DFT results

At the GGA-PBEsol level, the point defect Zn$_{Cu}$ in Cu$_{2}$ScYO$_{4}$ (space group No. 164) (1 in every 8 substituted) shows an a-axis lattice constant of 3.358 Å, a unit-cell edge length c of 11.37 Å, an average distance from the dopant site to its 2 nearest neighbors of 1.915 Å and a per-atom volume change ΔV/V$_{0}$ of 0.373 %.
At the HSE level, Pb3O4 (space group P42/mbc) shows an a-axis lattice constant of 8.947 Å and a unit-cell edge length c of 6.609 Å. Experiment gives it a = 8.788, c = 6.551 Å.
At the r²SCAN+rVV10 level, the point defect Pt$_{In}$ (site 2 of 2) in 3R-InSe (1 in every 14 substituted) shows an a-axis lattice constant of 4.029 Å, a unit-cell edge length c of 24.93 Å, an average distance from the dopant site to its 4 nearest neighbors of 2.486 Å and a per-atom volume change ΔV/V$_{0}$ of -1.099 %.
At the GGA-PBEsol level, Ag$_{3}$SbF$_{12}$ (space group No. 2) shows an a-axis lattice constant of 5.452 Å, a lattice parameter b of 5.708 Å and a unit-cell edge length c of 7.978 Å.
According to r²SCAN, Al$_{3}$B$_{2}$P$_{3}$As$_{2}$ (space group No. 160) has an a-axis lattice constant of 3.671 Å and a unit-cell edge length c of 45.80 Å.
At the r²SCAN level, Ga$_{3}$ZnLa (space group No. 119) shows an a-axis lattice constant of 4.347 Å, a unit-cell edge length c of 10.46 Å, a crystal density of 6.948 g/cm3, a mean distance to the closest neighbouring atom of 2.681 Å and a mean bond length at the Zn site for 4-fold coordination of 2.574 Å.
At the r²SCAN+D3(BJ) level, TiHf$_{3}$Se$_{6}$Te$_{2}$ (space group No. 10) shows an a-axis lattice constant of 6.503 Å, a lattice parameter b of 3.742 Å and a unit-cell edge length c of 12.71 Å.
At the GGA-PBEsol level, YbCsI$_{3}$ (space group No. 62) shows an a-axis lattice constant of 8.623 Å, a lattice parameter b of 12.09 Å, a unit-cell edge length c of 8.320 Å, a crystal density of 5.259 g/cm3, a mean distance to the closest neighbouring atom of 3.216 Å and a minimum nearest-neighbour distance of 3.066 Å.